Calculated properties

BH2 on Rh(111) by rev-vdW-DF2 → nearest-neighbour B_ads–Rh_surf distance 2.08 Å, nearest-neighbour H_ads–Rh_surf distance 1.63 Å, max. B-H bond length (adsorbate) 1.51 Å